DFT results

TaRhGe in F-43m | r2SCAN+rVV10 | density: 11.42 g/cm³ | energy above competing phases: -73 meV/atom | cohesive energy: 6.68 eV/atom
WFeGe in F$\bar{4}$3m | rev-vdW-DF2 | density: 11.79 g/cm³ | energy above competing phases: -35 meV/atom
AuGe in Cmmm, no spin | r²SCAN | density: 11.06 g/cm³ | cohesive energy: 3.47 eV/atom | states at Fermi level: 0.287 per eV per atom
Mn$_4$Fe$_3$Ga$_2$ in P$\bar{1}$ | r²SCAN | density: 7.27 g/cm³ | energy above competing phases: 83 meV/atom | cohesive energy: 3.68 eV/atom | states at Fermi level: 0.51 per eV per atom
Rb$_2$Zn$_2$As$_2$Br in I4/mmm | r²SCAN | density: 4.66 g/cm³ | energy above competing phases: 22 meV/atom | cohesive energy: 2.51 eV/atom | states at Fermi level: 0.17 per eV per atom
Cu$_2$CdTiS$_4$ in Pc | r²SCAN | density: 4.29 g/cm³ | cohesive energy: 4.03 eV/atom
Ba$_3$CaMg$_5$Bi$_6$ in P31m | r²SCAN | density: 5.71 g/cm³ | energy above competing phases: 21 meV/atom | cohesive energy: 2.88 eV/atom
LiAg$_3$ in I4/mmm | r²SCAN | density: 8.28 g/cm³ | energy above competing phases: -3 meV/atom | cohesive energy: 2.66 eV/atom | states at Fermi level: 0.27 per eV per atom
Ca$_3$CdO$_4$ in Pm$\bar{3}$m | r²SCAN | density: 4.54 g/cm³ | energy above competing phases: 2 meV/atom | cohesive energy: 5.07 eV/atom
Sn$_{27}$O$_{52}$ in P2/m | r²SCAN | density: 6.47 g/cm³ | energy above competing phases: 22 meV/atom | cohesive energy: 4.81 eV/atom
diphosphorus trioxide in P2$_1$/c | r2SCAN+rVV10 | density: 2.61 g/cm³ | energy above competing phases: 165 meV/atom | cohesive energy: 4.78 eV/atom [measured: P2O3 (monoclinic, P21/m): density = 2.135 g/cm³; P4O6 (P21/m): cohesive energy = 4393.7 kJ/mol (298 K)]
Li$_5$Be$_{12}$Al$_{12}$ in I$\bar{4}$3m | r²SCAN | density: 2.13 g/cm³ | energy above competing phases: 116 meV/atom | cohesive energy: 3.28 eV/atom | states at Fermi level: 0.15 per eV per atom
CsKSb in R$\bar{3}$m | r²SCAN | density: 3.50 g/cm³ | energy above competing phases: 47 meV/atom | cohesive energy: 1.90 eV/atom
NbSn in P6/mmm | r²SCAN | density: 7.52 g/cm³ | energy above competing phases: 60 meV/atom | cohesive energy: 4.92 eV/atom | states at Fermi level: 0.59 per eV per atom
MgHgSn2As4 in I-4 | r2SCAN+rVV10 | density: 5.71 g/cm³ | energy above competing phases: 13 meV/atom | cohesive energy: 2.93 eV/atom
AlGe in P$\bar{1}$ | r²SCAN | density: 3.91 g/cm³ | energy above competing phases: 51 meV/atom | cohesive energy: 3.68 eV/atom | states at Fermi level: 0.02 per eV per atom